Y2Rh2In (Immm) was studied in PBEsol, where its longitudinal speed of sound in a polycrystal equals 4.460 km/s, its transverse speed of sound in a polycrystal equals 2.100 km/s and its elastic Debye temperature equals 256.3 K.
Nb4Si4TaTi (P4/m) was studied in HSE06, where its longitudinal speed of sound in a polycrystal equals 7.131 km/s, its transverse speed of sound in a polycrystal equals 4.209 km/s and its elastic Debye temperature equals 557.0 K.
CdClIO2Pb2 (Cm) was studied in rVV10, where its longitudinal speed of sound in a polycrystal equals 2.599 km/s, its transverse speed of sound in a polycrystal equals 1.336 km/s and its elastic Debye temperature equals 153.3 K.
Hf2Mg3Pd3TiZr3 (Cmm2) was studied in PBEsol (remark: doubtful: it relaxed to a cell whose proportions differ from the given one's by over 8%), where its longitudinal speed of sound in a polycrystal equals 4.426 km/s, its transverse speed of sound in a polycrystal equals 2.359 km/s and its elastic Debye temperature equals 293.9 K.
Within PET-OMat-S (machine-learned potential), Al2B2AsP3 (Pm) is found to have a longitudinal speed of sound in a polycrystal of 7.870 km/s, a transverse speed of sound in a polycrystal of 4.574 km/s and an elastic Debye temperature of 592.9 K.
Within PBEsol, Sr2IrPtN2 (Pmmm) is found to have a longitudinal speed of sound in a polycrystal of 4.586 km/s, a transverse speed of sound in a polycrystal of 2.470 km/s and an elastic Debye temperature of 312.1 K.
Within PBEsol, InMoNb6 (Pm-3) is found to have a longitudinal speed of sound in a polycrystal of 5.604 km/s, a transverse speed of sound in a polycrystal of 2.821 km/s and an elastic Debye temperature of 361.7 K.
Cd2MgZn3S2Se4 (P1) was studied in PBEsol, where its longitudinal speed of sound in a polycrystal equals 4.308 km/s, its transverse speed of sound in a polycrystal equals 2.127 km/s and its elastic Debye temperature equals 247.7 K.
Au2Pd3V (Cmmm) was studied in PBEsol (remark: not the ground state), where its longitudinal speed of sound in a polycrystal equals 4.507 km/s, its transverse speed of sound in a polycrystal equals 2.265 km/s and its elastic Debye temperature equals 306.2 K.
Within PBEsol, NaTlSeS2 (Cc) is found to have a longitudinal speed of sound in a polycrystal of 2.655 km/s, a transverse speed of sound in a polycrystal of 1.401 km/s and an elastic Debye temperature of 158.1 K.
Ga4Hf5Mo2Ti (Cm) was studied in PBEsol, where its longitudinal speed of sound in a polycrystal equals 4.543 km/s, its transverse speed of sound in a polycrystal equals 2.414 km/s and its elastic Debye temperature equals 310.2 K.
Al3GaNbZr (R3m) was studied in HSE06, where its longitudinal speed of sound in a polycrystal equals 6.863 km/s, its transverse speed of sound in a polycrystal equals 4.156 km/s and its elastic Debye temperature equals 538.4 K.